First-principles data

According to DFT-r2SCAN, intermetallic V5Au (Cmmm, No. 65) has a worst-axis ρ_0λ of 19.1 ×10⁻¹⁶ Ω m².